{"compound": "Ni3In2Sn", "space_group": "#191", "method": "PBEsol", "elastic stiffness c33 [GPa]": 217.0, "elastic stiffness c44 [GPa]": 49.00, "ν (Hill average)": 0.316, "polycrystalline longitudinal sound velocity [km s⁻¹]": 4.729, "vt (polycrystal) [km s⁻¹]": 2.455, "Debye characteristic temperature from elastic data [K]": 319.9}